DFT results

1. the reaction cyclo[C(CH3)CH2CH2CHCH]* → MeCpH* + H* on Ir(111), MeCpH: 1-methylcyclopentadiene: rev-vdW-DF2 (remark: this method missed its lab check) forward activation barrier from the adsorbed reactant 0.28 eV
2. the reaction SiI2(CH3)2* → SiI(CH3)2* + I* on Mo(110): rev-vdW-DF2 (remark: this method missed its lab check; it probably has a faster way to split; further bonds break past the saddle) forward activation barrier from the adsorbed reactant 0.02 eV, TS energy vs. gas-phase reactant -1.48 eV
3. the reaction cyclo[CH(CH2CH3)CH2CH2CH2CH2]* → cyclo[C(CH2CH3)CH2CH2CH2CH2]* + H* on Si-terminated CoSi2(111): rev-vdW-DF2 (remark: this method missed its lab check) forward activation barrier from the adsorbed reactant 1.22 eV, TS energy vs. gas-phase reactant 0.68 eV
4. surface reaction SiH2N(CH3)2_ads → SiHN(CH3)2_ads + H_ads on NiSi(111), Ni/Si termination: RPBE//rev-vdW-DF2 (remark: the surface itself rearranges) forward activation barrier from the adsorbed reactant 0.74 eV
5. surface reaction PF2_ads → PF_ads + F_ads on RhAl(110), Al/Rh termination: RPBE//rev-vdW-DF2 (remark: the saddle has no imaginary mode on a rigid slab) forward activation barrier from the adsorbed reactant 0.41 eV
6. the reaction SiH3Cl* → SiH3* + Cl* on Mo/Si-terminated tetragonal MoSi2(110): r2SCAN+rVV10//rev-vdW-DF2 (remark: the same calculation in rev-vdW-DF2 missed its lab check; it probably has a faster way to split) forward activation barrier from the adsorbed reactant 0.13 eV, TS energy vs. gas-phase reactant -1.50 eV
7. reaction Rh(cod)(Cp)* → Rh(cod)* + (Cp)* on Rh(111) precovered with 5.1 H per nm², 1.57 nm² cell, cod: 1,5-cyclooctadiene: rev-vdW-DF2 (remark: this method missed its lab check on clean surfaces' barriers; the path may rise further; only an estimate, as no saddle converged) forward activation barrier from the adsorbed reactant 0.56 eV
8. reaction RuO(dmpd)* → Ru(dmpd)* + O* on Ru(10-15), dmpd: 2,4-dimethylpentadienyl: r2SCAN+rVV10//rev-vdW-DF2 (remark: the same calculation in rev-vdW-DF2 missed its lab check; the barrier may be too low, as DFT didn't follow the whole path) forward activation barrier from the adsorbed reactant 0.41 eV
9. MoNF5* → MoNF4* + F* on the Mo/N-terminated β-Mo2N(001) surface: optB88-vdW//rev-vdW-DF2 (remark: the same calculation in rev-vdW-DF2 missed its lab check) forward activation barrier from the adsorbed reactant 0.54 eV
10. reaction Ti(HN(CH3)2)(NH2)(Cp)* → Ti(NH2)(Cp)* + HN(CH3)2* on N/Ti-terminated TiN(100): rev-vdW-DF2 (remark: this method missed its lab check) forward activation barrier from the adsorbed reactant 0.24 eV
11. elementary step CH3Cl* + * → CH3* + Cl* on TaSi2(10-12) with Si termination: optB88-vdW//rev-vdW-DF2 (remark: the same calculation in rev-vdW-DF2 missed its lab check; a structure isn't fully relaxed) forward activation barrier from the adsorbed reactant 0.68 eV, TS energy vs. gas-phase reactant 0.31 eV
12. SiClI2_ad → SiClI_ad + I_ad on TiSi2(021) (C49 phase, Si termination, axes b > c > a): optB88-vdW//rev-vdW-DF2 (remark: the same calculation in rev-vdW-DF2 missed its lab check; the surface itself rearranges; an adsorbate has partly split; the barrier may be far too high, as the path may not begin at the reactant's lowest pose) forward activation barrier from the adsorbed reactant 0.42 eV
13. reaction dmbd* → CH3C(CH2)C(CH2)CH2* + H* on Ru/Si-terminated CsCl-type RuSi(110), dmbd: 2,3-dimethylbutadiene: RPBE//rev-vdW-DF2 forward activation barrier from the adsorbed reactant 0.92 eV, TS energy vs. gas-phase reactant 1.02 eV
14. the reaction CoH(PF3)* → Co(PF3)* + H* on Al/Co-terminated CoAl(110): RPBE//rev-vdW-DF2 (remark: a ligand is bound by another atom than usual; the program warned about an electronic state) forward activation barrier from the adsorbed reactant 0.03 eV
15. surface dissociation step CH(ad) → C(ad) + H(ad) on HfN(100), Hf/N termination: r2SCAN+rVV10//rev-vdW-DF2 (remark: the same calculation in rev-vdW-DF2 missed its lab check; the program warned about an electronic state) forward activation barrier from the adsorbed reactant 1.26 eV
16. reaction Al(C2H5)(Cp)* → Al(Cp)* + C2H5* on Al-terminated θ-CuAl2(001): optB88-vdW//rev-vdW-DF2 (remark: the same calculation in rev-vdW-DF2 missed its lab check; a bond is so stretched that an adsorbate may be little more than its pieces; the path may not begin at the reactant's pose) forward activation barrier from the adsorbed reactant 0.41 eV
17. the reaction SiN(CH3)2* → N(CH3)2* + Si* on Si-terminated Mo5Si3(110): RPBE//rev-vdW-DF2 forward activation barrier from the adsorbed reactant 1.50 eV
18. ALD surface step Sc(CH3C(O)CHC(CH2)O)* → Sc* + CH3C(O)CHC(CH2)O* on the Al/Sc-terminated Al3Sc(111) slab: rev-vdW-DF2 (remark: this method missed its lab check; the saddle has no imaginary mode on a rigid slab; DFT didn't follow the whole path) forward activation barrier from the adsorbed reactant 1.90 eV
19. H-transfer step from adsorbed CH3CH2OH to the Ni(111) surface, CH3CH2OH* → CH3CH2O* + H*: RPBE//rev-vdW-DF2 forward activation barrier from the adsorbed reactant 0.97 eV, TS energy vs. gas-phase reactant 1.04 eV
20. elementary step cyclo[CH2CH2CH2CH2CH2CH]* → cyclo[CH2CH2CH2CH2CHCH]* + H* on the W(110) surface: r2SCAN+rVV10//rev-vdW-DF2 (remark: the same calculation in rev-vdW-DF2 missed its lab check) forward activation barrier from the adsorbed reactant 0.10 eV
21. elementary step RuH(PF3)4* + * → Ru(PF3)4* + H* on RuAl(100) with Al termination: RPBE//rev-vdW-DF2 (remark: only an estimate, as no saddle converged) forward activation barrier from the adsorbed reactant 0.48 eV
22. reaction RhCp(CO)* → Rh(CO)* + (Cp)* on Si-terminated MnP-type RhSi(011) (axes b < a < c): rev-vdW-DF2 (remark: this method missed its lab check; a much lower path may exist; DFT didn't follow the whole path) forward activation barrier from the adsorbed reactant 1.20 eV
23. the reaction CH3N(CH3)CH2C(CH2)O* → CH3N(CH3)CHC(CH2)O* + H* on Cu(111): rev-vdW-DF2 (remark: this method missed its lab check) forward activation barrier from the adsorbed reactant 0.90 eV
24. the reaction Al(N(CH3)2)* → Al* + N(CH3)2* on Al-terminated Al3Ti(110): RPBE//rev-vdW-DF2 forward activation barrier from the adsorbed reactant 0.54 eV